Computed values

We ran r²SCAN+rVV10 on the band of the rock of CH3 bonded to N (mixed with the antisymmetric deformation of CH3 bonded to N; the highest in wavenumber of 4 such; 2 modes per cell) at the reacting site after the step N-H* + Hf(NMe2)4 → N-Hf(NMe2)3* + HNMe2 on a-Si3N4 surface model with NH2 and NH terminations (areal densities of 4.3 and 4.3 nm⁻², respectively) (1.2 nm² cell) (remark: such values missed their lab check in r2SCAN+rVV10; one small patch, and a learned potential made the glass; the product may have lower forms) and found that its ω_harm (lowest mode of the band) is 1267 cm⁻¹, its highest harmonic normal-mode frequency within the band is 1279 cm⁻¹, its harmonic vibrational frequency for an electric field normal to the surface is 1270 cm⁻¹ and its harmonic frequency ω as probed by a surface-parallel IR field is 1276 cm⁻¹.
We ran r²SCAN+rVV10 on the band of the bend of SiH bonded to Ge and two Si (mixed with the wag of PH2 bonded to Ge; 3 modes per cell) at the reacting site after the step PH3(g) → PH2* + H* (at two bonded surface atoms (bare Ge and bare Ge)) on H-terminated Si(110) (apart from the reaction site) (1.3 nm² cell) (remark: the product may have lower forms) and found that its ω_harm (lowest mode of the band) is 630 cm⁻¹ and its highest harmonic normal-mode frequency within the band is 636 cm⁻¹.
We ran r²SCAN+rVV10 on the band of the antisymmetric deformation of CH3 bonded to Si (6 modes per cell) at the reacting site after the step S-H* + SiMe3(NMe2) → S-SiMe3* + HNMe2 on ZB ZnS(110) at a coverage of 1 H2S per top-layer Zn (2/3 as H2S*, 1/3 as SH* + H*) (1.2 nm² cell) (remark: the product may have lower forms) and found that its ω_harm (lowest mode of the band) is 1416 cm⁻¹, its highest harmonic normal-mode frequency within the band is 1452 cm⁻¹, its harmonic vibrational frequency for an electric field normal to the surface is 1439 cm⁻¹ and its harmonic frequency ω as probed by a surface-parallel IR field is 1434 cm⁻¹.
When the band of the antisymmetric C-H stretch of CH3 bonded to Al (2 modes per cell) at the reacting site after the step AlMe3 → AlMe2* + Me* on clean Ru(0001) (1.0 nm² cell) is calculated with r²SCAN+rVV10 (remark: such values missed their lab check in r2SCAN+rVV10; the product may have lower forms), the ω_harm (lowest mode of the band) is 3081 cm⁻¹ and the highest harmonic normal-mode frequency within the band is 3091 cm⁻¹.
We ran r²SCAN+rVV10 on the band of the antisymmetric Si-C stretch of CH3 bonded to Si (mixed with the motion of the slab's own bonds; rock of CH3 bonded to Si; 2 modes per cell) at the reacting site before the step O-SiMe3* + AlMe3 → O-AlMe2* + SiMe4 (earlier: SiMe3(NMe2) binds at O-H and loses NMe2 as HNMe2) on Q³ α-cristobalite SiO2(101) surface (4.9 SiOH nm⁻²) (1.6 nm² cell) (remark: such values missed their lab check in r2SCAN+rVV10; less sure, as it couples to atoms that were held) and found that its ω_harm (lowest mode of the band) is 688 cm⁻¹ and its highest harmonic normal-mode frequency within the band is 692 cm⁻¹.
We ran r²SCAN+rVV10 on the band of the rock of CH3 bonded to N (mixed with the rock of CH3 bonded to C; the lower in wavenumber of 2 such; 4 modes per cell) at the reacting site after the step Hf(NEtMe)4 → Hf(NEtMe)3* + NEtMe* on bare Ge(100), with buckled dimers (p(2×2)) (1.3 nm² cell) (remark: the product may have lower forms) and found that its ω_harm (lowest mode of the band) is 1106 cm⁻¹ and its highest harmonic normal-mode frequency within the band is 1130 cm⁻¹.
We ran r²SCAN+rVV10 on the band of the skeletal bend at S bonded to C and three O (the lower in wavenumber of 2 such; 2 modes per cell) at the reacting site after the step OH* + MeSO3H → O3SMe* + H2O on hydroxylated m-HfO2(-111) surface (OH coverage: 2.3 nm⁻² terminal, 2.3 nm⁻² bridging) (1.3 nm² cell) (remark: such values missed their lab check in r2SCAN+rVV10; the product may have lower forms) and found that its ω_harm (lowest mode of the band) is 374 cm⁻¹ and its highest harmonic normal-mode frequency within the band is 407 cm⁻¹.
When the band of the antisymmetric C-H stretch of CH3 bonded to Pt (6 modes per cell) at the reacting site after the step Pt(MeCp)Me3 → C9H15Pt* + H* (Pt(MeCp)Me3 dissociates at a C-H bond of the ring's methyl) on clean Ir(111) (1.0 nm² cell) is calculated with r²SCAN+rVV10 (remark: such values missed their lab check in r2SCAN+rVV10; the product may have lower forms), the ω_harm (lowest mode of the band) is 3094 cm⁻¹ and the highest harmonic normal-mode frequency within the band is 3133 cm⁻¹.
We ran r²SCAN+rVV10 on the band of the rock of CH3 bonded to two Mo and Pt (2 modes per cell) at the reacting site after the step Pt(MeCp)Me3 → Pt(MeCp)Me2* + Me* on clean Mo(110) (1.1 nm² cell) (remark: such values missed their lab check in r2SCAN+rVV10; other bonds also changed, which the equation doesn't show; the product may have lower forms) and found that its ω_harm (lowest mode of the band) is 731 cm⁻¹ and its highest harmonic normal-mode frequency within the band is 752 cm⁻¹.